DFT results

crystal & symmetry & case & theory & remark & result \\
\hline
clean (110) facet of W & - & MoF6 adsorbed on a full inhibitor layer of acetic acid (bound by AcOH → C2H3O2* + ½ H2; 7.4 per nm²), 1.48 nm² periodic slab model & transition-state theory on r²SCAN+rVV10 & not checked against measurements; each molecule is taken to wait as the bound ion; the adsorbed precursor is ionized, so this holds only at about one per cell; with estimated vibrations & k$_{B}$ T² d ln k$_{des}$/dT for molecular desorption at 400 °C 1.57 eV; log10 of the prefactor of molecular desorption in s⁻¹ at 400 °C 15.3; log10 of the molecular desorption rate constant in s⁻¹ at 250 °C 0.1; log10 of the molecular desorption rate constant in s⁻¹ at 400 °C 3.5; log10 of the molecular desorption rate constant in s⁻¹ at 550 °C 5.7 \\
reaction Mo(PhEt)2* → Mo(cyclo[C(CHCH3)CHCHCHCHCH])(PhEt)* + H* on Mo(110) precovered with 4.6 NH per nm² & - & 1.75 nm² cell, PhEt: ethylbenzene & RPBE//rev-vdW-DF2 & the reactant is unbound in this method, so this means little & forward barrier E$_{a}$,fwd, referenced to the adsorbed reactant 0.12 eV \\
(NH$_{2}$ + H)/AlN(10$\bar{1}$0) at full coverage (one NH$_{2}$ atop each surface Al, one H atop each surface N) & - & band of the Al-N stretch of NH2 bonded to Al (mixed with the motion of the slab's own bonds; 2 modes per cell) at the reacting site before the step N-H* + SiMe3(NMe2) → N-SiMe3* + HNMe2, slab model with a cell area of 0.9 nm² & GGA-PBEsol & not checked against measurements & I$_{IR}$ per cell (E ⊥ surface) 39 km/mol \\
amorphous indium zinc oxide with an atomic In:Zn ratio of 2:1 & - & H atom (of a hydroxyl; nearest O at 0.974 and 2.18 Å; its O has In at 2.22 Å (which has 6 O), In at 2.24 Å (6 O), In at 2.65 Å (6 O)) at interstitial H (charge -1; as a hydroxyl; nearest metals Zn at 2.6 Å, In at 2.7 Å, In at 2.8 Å, Zn at 2.9 Å and In at 3.1 Å) & LAK on r²SCAN geometries & such values missed their lab check, which had only other elements; a learned potential made the glass; it may ionize in a larger cell; metals trap two of the electrons, and in HSE06 such forms are almost never as stable as charge +1 & C_Q(²H) 0.270 MHz; electric field gradient asymmetry parameter 0.03 \\
C & Fd$\bar{3}$m, no. 227 & palladium interstitial ($\mathrm{Pd_{i}}$), most stable configuration on the diffusion path & r²SCAN & this method missed its lab check & relaxation volume of the defect with charge 0 23.6 Å^3 \\
elementary step *SiN → *N + *Si on the Al-terminated (110) surface of Al$_{3}$Ti & - & - & optB88-vdW//rev-vdW-DF2 & the same calculation in rev-vdW-DF2 missed its lab check & forward barrier E$_{a}$,fwd, referenced to the adsorbed reactant 0.52 eV \\
loss of one H atom from adsorbed CH$_{3}$NH$_{2}$ to the Co/Si-terminated CoSi$_{2}$(110) surface, leaving CH$_{3}$NH* and H* & - & - & rev-vdW-DF2 & this method missed its lab check & forward barrier E$_{a}$,fwd, referenced to the adsorbed reactant 0.91 eV; saddle-point energy with respect to the gaseous reactant -0.30 eV \\
separation of gas-phase As(SiH$_{3}$) into neutral As and SiH$_{3}$ fragments & - & - & B2GP-PLYP-D3(BJ)//ωB97X-D3(BJ) & not checked against measurements & bond cleavage energy at 0 K 2.41 eV \\